{"compound": "amorphous In-Zn-O with In:Zn = 5:1", "system": "O atom (neighbours Zn at 1.85 Å (which has 3 O), Zn at 1.98 Å (4 O), In at 2.08 Å (4 O); 2.38 Å from the defect) with the most spin in its sphere at interstitial H (charge 0; as H on metal; nearest metals Zn at 1.8 Å, In at 2.2 Å, In at 2.8 Å, In at 3.0 Å and Zn at 3.1 Å)", "method": "HSE06 on r2SCAN geometries", "remark": "a learned potential made the glass; the structure isn't a minimum in HSE06; this form is never the stable one in HSE06", "local s spin magnetization inside the PAW sphere [electrons]": 0.005, "np↑ − np↓ within the atomic PAW sphere [electrons]": 0.288}
{"compound": "wurtzite zinc oxide", "space_group": "P6₃mc, no. 186", "system": "technetium dopant on a zinc site, charge +3, spin 1, about C3v symmetry, nucleus: Zn with 4 O at 1.90 to 2.24 Å, 3.11 Å from the atom with the most spin, mean of 3 alike", "method": "HSE", "quadrupole coupling constant of ⁶⁷Zn [MHz]": 45.6, "EFG asymmetry (Vxx − Vyy)/Vzz": 0.25, "local spin population from Voronoi analysis [electrons]": 0.008, "integrated s spin density inside the atomic PAW sphere [electrons]": 0.003, "Np↑ − Np↓ in the atom's PAW sphere [electrons]": 0.003, "d contribution to the site's PAW-sphere spin magnetisation [electrons]": 0.002}
{"compound": "rutile-phase TiO₂ containing 1 In in place of Ti and 1 F in place of O per 16 formula units", "system": "lowest arrangement found, stress-free, space group Cm, the ideal rutile cell's axes a ≤ b", "method": "r2SCAN+rVV10", "remark": "this method missed its lab check; functionals disagree on how polar it is; the cell is polar, so this may be a frozen ferroelectric's response; undoped rutile TiO2 comes out much too soft", "frequency of the a-polarised soft phonon [cm⁻¹]": 63, "soft-mode frequency ωs in the b direction [cm⁻¹]": 63, "frequency of the c-polarised soft phonon [cm⁻¹]": 44, "relative contribution of the soft mode to the lattice dielectric constant along a": 0.15, "fraction of the b-axis ionic permittivity due to the soft mode": 0.15, "Δε_soft/ε_ion along c": 0.60}
{"compound": "antipolar o-HfO₂ (Pbca) with 6.25% Gd cation substitution compensated by 1.56% vacancies on the O sublattice", "system": "clamped to the polar phase's (111) plane at -3% biaxial strain, in its own lowest orientation, one quasi-random Hf30Gd2O63 cell", "method": "r²SCAN", "remark": "not checked against measurements", "min(apc, bpc, cpc) [Å]": 4.994, "intermediate pseudocubic lattice parameter [Å]": 5.041, "largest of the three pseudocubic cell lengths [Å]": 5.182}
{"compound": "CH₃CH₂OH* → CH₂CH₂OH* + H* on Ru(0001) with 1.3 2,4-dimethylpentadienyl ligands per nm² preadsorbed", "system": "1.59 nm² cell, dmpd: 2,4-dimethylpentadienyl", "method": "RPBE//rev-vdW-DF2", "remark": "any barrier to entering the layer is left out", "apparent activation barrier, referenced to the gas-phase reactant [eV]": 1.11}
{"compound": "gaseous SbCl2(OtBu)", "system": "name: (tert-butoxo)dichloroantimony", "method": "ωB97X-D3(BJ)", "zero-point energy [eV]": 3.516}
{"compound": "bilayer with ZrSe₂ below and SnSSe above, AbC BaC stacking, SnSSe layered S-Sn-Se from the bottom", "system": "sites lettered from the bottom, anions in capitals, strained to a common lattice", "method": "DFT-LDA", "remark": "not checked against measurements; rough, as the gap is nearly or fully closed", "energy measured from that of the AbC AcB stacking sequence [meV per unit cell]": 19.22, "interlayer distance between facing atomic planes [Å]": 2.873, "potential step ΔV (upper minus lower vacuum) [mV]": 125.6, "interlayer shear mode (SM) frequency for rigid layers [cm⁻¹]": 13.9, "layer-breathing mode (LBM) frequency for rigid layers [cm⁻¹]": 32.3}
{"compound": "polar orthorhombic Hf₀.₅Zr₀.₅O₂ (space group 29) with a cation-site Ti fraction of 12.5%", "system": "(111) film at -2% biaxial strain, one quasi-random Hf14Zr14Ti4O64 cell, uniform polarization reversal with oxygen crossing the cation planes, through Pbcm", "method": "r2SCAN+rVV10", "transition-state cell volume normalised by the number of cation sites [Å^3]": 31.65, "calculated Eg (at the transition state) [eV]": 3.49}
{"compound": "SiO₂(101) surface (α-cristobalite) bearing 4.9 OH/nm² as single silanols", "system": "reaction O-Co(EtCp)* + H2O → O-Co(OH)* + EtCpH (co-reactant's ligand exchange; following O-H* + Co(EtCp)2 → O-Co(EtCp)* + EtCpH; the grafted Co is bonded to one O and one OH of the surface), 1.63 nm² cell", "method": "transition-state theory on ωB97M-V//r2SCAN+rVV10", "remark": "r2SCAN+rVV10 missed its lab check on barriers; a spin crossing wasn't calculated; its electronic state is in doubt; the products lie above the transition state", "log₁₀ of the first-order rate constant for reaction from the adsorbed state, in s⁻¹, at 100 °C": 3.6, "log₁₀ of the first-order rate constant for reaction from the adsorbed state, in s⁻¹, at 200 °C": 5.7, "log₁₀ of the first-order rate constant for reaction from the adsorbed state, in s⁻¹, at 300 °C": 7.1, "log₁₀ of the first-order rate constant for reaction from the adsorbed state, in s⁻¹, at 400 °C": 8.0}
{"compound": "bare RuAl(110)", "system": "ordered monolayer of the carboxylic acid C5H10O2 (R-COOH → RCOO* + ½ H2, R = butyl), 5.32 molecules per nm², 2 per cell", "method": "rev-vdW-DF2", "remark": "not checked against measurements; r2SCAN+rVV10's magnetism here may be an artefact", "reaction energy per molecule relative to the uncoated surface and gas-phase molecules (negative = favorable) [eV]": -1.58, "area-normalized reaction energy with respect to the uncoated substrate and the vapor (negative values favorable) [eV/nm²]": -8.4, "surface work function prior to functionalisation [eV]": 4.95}
{"compound": "tantalum", "space_group": "Im3̄m, no. 229", "system": "isolated 2.96 nm thick (111) slab, 31 atomic layers, 300 K, current along [1-21]", "method": "PBEsol on rescaled r2SCAN geometries", "remark": "not checked against measurements; functionals differ widely on its moments", "ballistic conductance per unit width [G₀/nm]": 30.0, "ballistic conductance per unit cross-sectional area [×10¹⁵ S/m²]": 0.791, "ballistic conductance per unit area normalised by its bulk value": 0.437, "ratio of electrical conductivity to that of the bulk for a common constant relaxation time": 0.216}
{"compound": "zircon (ZrSiO₄)", "system": "phosphorus-nitrogen pair (P_Si–N_O), charge +1, spin 1/2, about Cs symmetry, nucleus: O with 1 Si at 1.63 Å and 2 Zr at 2.12 to 2.32 Å, 2.82 Å from the atom with the most spin, mean of 2 alike", "method": "PBEsol on HSE06 geometries", "¹⁷O isotropic hyperfine coupling constant [MHz]": -5.90, "anisotropic ¹⁷O hyperfine coupling constant b (A∥ = a + 2b) [MHz]": -5.53, "local spin population from Voronoi analysis [electrons]": 0.034}
{"compound": "LaF3(0001)", "system": "ligand transfer F* + SiHCl3 → Cl* + SiHFCl2, which hands Cl to a top La atom (originally bonded to 9 F), 1.33 nm² cell", "method": "ωB97M-V//r2SCAN+rVV10", "remark": "r2SCAN+rVV10 missed its lab check on barriers; a higher saddle may lie on the way; a more strongly bound state lies off this path; other bonds change too", "effective barrier including desorption, defined as the largest rise from any state to a later state [eV]": 0.55}
{"compound": "gas-phase proton-transfer ligand exchange between SnCl₂ and CH₃C(O)OH forming Sn(CH₃C(O)O)Cl + HCl", "method": "PW6B95-D3(BJ)//ωB97X-D3(BJ)", "enthalpy of reaction at 298 K [kJ/mol]": -2.6}
{"compound": "diamond-cubic germanium", "system": "carbon in an interstitial position, at the measured lattice, charge +1, spin 1/2, about C2v symmetry, nucleus: Ge with 4 Ge at 2.44 to 2.45 Å, 7.31 Å from the atom with the most spin, mean of 4 alike", "method": "r2SCAN on HSE06 geometries", "remark": "the isotropic part lacks core polarization", "a_iso(⁷³Ge) [MHz]": -1.64, "⁷³Ge dipolar hyperfine constant T (A∥ = a_iso + 2T) [MHz]": -0.25}
{"compound": "CH₃ adsorbate on a Mo/Si-terminated (110) slab of tetragonal MoSi₂", "method": "rev-vdW-DF2", "minimum adsorbate–surface C–Si distance [Å]": 1.95, "minimum adsorbate–surface C–Mo distance [Å]": 2.63, "minimum adsorbate–surface H–Mo distance [Å]": 2.07, "longest carbon-hydrogen bond length in the adsorbate [Å]": 1.15}
{"compound": "uncoated rutile-phase SnO₂(110)", "system": "ordered monolayer of the thiol C11H24S (R-SH → RS* + H*, R = undecyl, H* on a surface anion), 2.33 molecules per nm², 1 per cell", "method": "optB88-vdW on rev-vdW-DF2 geometries", "remark": "not checked against measurements; sensitive to the slab's thickness", "reaction energy per molecule relative to the uncoated surface and gas-phase molecules (negative = favorable) [eV]": -3.19}
{"compound": "MnCl2(10-14)", "system": "reaction MnI* + Cl* → Mn vacancy + MnClI(g) at a top Mn atom (originally bonded to 5 Cl), 1.58 nm² cell", "method": "rev-vdW-DF2//r2SCAN+rVV10", "remark": "not checked against measurements", "E_des(etch product) [eV]": 2.31}
{"compound": "GaN(0001) with a 3:4 F:top-layer Ga ratio, after substitution of 3.8 N nm⁻² by 3 F apiece", "system": "1.05 nm² cell", "method": "rev-vdW-DF2//r2SCAN+rVV10", "remark": "a rebuilt layer, which a real surface needn't reach; the polar slab has an unscreened field", "ΔE_vac vs. the unmodified surface (referenced to the potential deep in the slab) [eV]": -0.03}
{"compound": "interstitial O in a-InGaZnO₄ cooled at a rate of 3 K ps⁻¹", "system": "mean over sites", "method": "HISS + transition-state theory with r2SCAN prefactors", "remark": "a learned potential made the glass; not checked against measurements; it may sooner change its charge at some sites; a lower hop is often missed", "log10 of the lowest-barrier hop rate per second, charge -2, spare oxide ion moving on, at 100 °C": 2.2, "log10 of the lowest-barrier hop rate per second, charge -2, spare oxide ion moving on, at 250 °C": 5.2, "log10 of the lowest-barrier hop rate per second, charge -2, spare oxide ion moving on, at 400 °C": 6.9}
{"compound": "amorphous In-Ga-Zn-O (In:Ga:Zn = 3:1:1)", "system": "In atom (bonded to 6 O; 3.95 Å from the defect) at an O vacancy holding two H (charge 0; as two H on metals; the missing O was bonded to 1 In and 2 Ga; nearest metals Ga at 2.0 Å, Ga at 2.2 Å, In at 2.7 Å, In at 3.4 Å and In at 3.6 Å)", "method": "HSE06 on r2SCAN geometries", "remark": "such values missed their lab check, which had only other elements; a learned potential made the glass", "quadrupole coupling constant C_Q of ¹¹⁵In [MHz]": 174}
{"compound": "amorphous Ga-Zn oxide (Ga:Zn = 5:1)", "system": "O atom (bonded to 2 Ga and 1 Zn; 3.71 Å from the defect) at interstitial H (charge +1; as a hydroxyl; nearest metals Ga at 2.3 Å, Zn at 2.3 Å, Ga at 2.7 Å, Ga at 3.0 Å and Ga at 3.6 Å)", "method": "r²SCAN", "remark": "not checked against measurements; a learned potential made the glass; without the cell's charged background, about 0.2 eV higher per unit of positive charge; with the core hole its sign may differ", "O 1s binding energy shift in the initial-state approximation, relative to the O mean in the pristine film [eV]": -0.11, "initial-state ΔBE(O 1s) vs. the same atom without the defect [eV]": -0.24}
{"compound": "orthorhombic (Pca2_1) Hf₀.₅Zr₀.₅O₂(001) ferroelectric capacitor with Ti-terminated TiN(111) electrodes at zero bias", "system": "8 cation planes thick, ordered alloy, rock-salt TiN strained to fit the film, abrupt single-domain model, polarization counted from cubic fluorite, polarized from bottom to top, with one added H atom between cation planes 5 and 6 from the bottom, one per 79 Å², neutral cell", "method": "PBEsol with a finer k-mesh on r2SCAN+rVV10 geometries", "remark": "not checked against measurements; the film became distorted at an interface", "formation energy of the added H, relative to H₂ at 0 K, uncorrected [eV]": -0.02}
{"compound": "amorphous In-Zn-O with In:Zn = 2:1", "system": "In atom (bonded to 5 O at 2.07 to 2.26 Å), defect-free, quenched sample 4", "method": "r²SCAN", "remark": "such values missed their lab check, which had only other elements; a learned potential made the glass; the sign means little, as η is near 1", "quadrupole coupling constant C_Q of ¹¹⁵In [MHz]": 234, "electric-field-gradient (EFG) asymmetry η": 0.94}